Simulation summary

Task: estimate the HSEsol+SOC result for a film, in (11-20) orientation, of RaO (t ≈ 12 Å, outermost Ra atoms replaced with Ba).
Answer: computed band gap 2.10 eV

Q: What does DFT-HSE06 give for an InAl$_2$P$_2$Sb(100) slab (space group I-4m2) (6.2 Å thick)?
A: The computed band gap is 0.53 eV.

Q: What does HISS give for a La$_2$Ir$_2$Pt$_2$P$_3$(100) slab (space group I-4m2) (8.2 Å thick)?
A: The computed band gap is 0.00 eV.

Q: What does DFT-r2SCAN give for Ga$_4$Al$_2$P$_4$SbAs (space group Cmmm)?
A: The computed band gap is 0.00 eV.

Q: What does DFT-HSE06 give for CaPbHgO$_2$Cl$_2$ (space group Cm)?
A: The computed band gap is 3.93 eV.

Q: What does HISS give for a Mo$_2$N$_3$(010) slab (space group Cm) (12.8 Å thick)?
A: The computed band gap is 0.24 eV.

Q: What does MS0 give for ScIn$_2$AlN$_4$ (space group I-4)?
A: The computed band gap is 1.96 eV.

Task: estimate the HSEsol result for ZrTi$_2$In$_5$ (space group I4/mmm).
Answer: computed band gap 0.00 eV